Computed values

- Mg<sub>4</sub>AsPN<sub>6</sub> (space group No. 8): r²SCAN lattice constant a 5.698 Å, lattice constant b 9.825 Å, lattice constant c 4.877 Å, density 3.493 g/cm³, mean distance to the nearest neighbour 1.817 Å, β of the conventional cell 90.18 °
- LiSc<sub>2</sub>NbO<sub>6</sub> (space group No. 146), +3% biaxial strain parallel to (0001): r²SCAN theoretical band gap 4.1 eV
- Mo<sub>2</sub>Si (space group No. 140): LDA density of states within about 0.2 eV of the Fermi level 0.784 states/eV per atom
- CoNi<sub>3</sub> (space group No. 166): MACE-MPA-0 (machine-learned potential) lowest optical phonon at the zone centre (negative if imaginary) 106.2 cm⁻¹
- BaCaN4 (space group C2), -3% biaxial strain in the (001) plane: r²SCAN volume 15 Å³/atom
- geikielite (MgTiO3) (space group R-3): WC theoretical smallest direct gap 3.647 eV [observed: band gap = 3.7 eV (298 K)]
- W2VC2Si (space group Cm): HSEsol+SOC theoretical band gap 0.0 eV
- Nb<sub>4</sub>C<sub>3</sub>N (space group No. 123): HSE06 density of states within about 0.2 eV of the Fermi level 0.328 states/eV per atom
- CaAlF<sub>6</sub> (space group No. 225): LDA (remark: without LO-TO splitting) highest zone-center phonon 641 cm-1
- Pb4HgSSe4 (space group R3m): TASK electron effective mass 0.18 m_e
- CdAsO<sub>2</sub>Cl (space group No. 11): OFR2 volume 17 Å³/atom
- rhombohedral bismuth iron oxide (space group No. 161), -2% biaxial strain parallel to (10-10): DSH theoretical smallest direct gap 4.205 eV, largest spin moment on one atom 4.326 μB [observed: unstrained BiFeO3 (perovskite, R3c): ordered moment = 3.7 μB (for Fe, neutron diffraction)]
- Mg2Bi3As (space group C2): HSE06 formation energy -0.2 eV/atom
- CuAl<sub>2</sub>Se<sub>3</sub>I (space group No. 8): HSE06 theoretical smallest direct gap 2.419 eV
- YPt<sub>5</sub> (space group No. 216): r2SCAN+SOC density of states within about 0.2 eV of the Fermi level 0.808 states/eV per atom
- MnPd2Cu (space group Fm-3m): r²SCAN lowest optical phonon at the zone centre (negative if imaginary) 152.0 cm⁻¹